DFT results

Calculations on SnTa₂TiH₂ in Pmmm, orthorhombic with r²SCAN yield a formation energy of -0.25 eV per atom.